First-principles data

Formula	Space group	System	Method	Remark	Surface formation energy [J/m2]
Nb7Ti	I4/mmm, #139	(100) face, 11.5 Å thick film	AM05	doubtful: it includes the strain energy of another functional's geometry	2.35
NiRh3	Pm-3m, #221	(111) face, 10.7 Å thick film	HSE	doubtful: it includes the strain energy of another functional's geometry	1.69
ZnNi4	I4/m, #87	(110) face, 11.7 Å thick film	DFT-LDA	doubtful: it includes the strain energy of another functional's geometry	2.99
InZn2La2	P4/mbm, #127	(100) face, 14.4 Å thick film	GGA-PBEsol	-	1.04
SrSbO2Cl	Cmcm	(100) surface, 11.3 Å film	GGA-PBEsol	-	0.84
In2AgSc3	P4/mmm, #123	(110) face, 4.7 Å thick film	HISS	doubtful: it includes the strain energy of another functional's geometry	1.15
B4P2AsSb	Cm, #8	(010) face, 5.0 Å thick film	HSE	-	1.53
PbBrI	Pnma, #62	(001) face, 10.6 Å thick film	r2SCAN+rVV10	doubtful: it includes the strain energy of another functional's geometry	0.35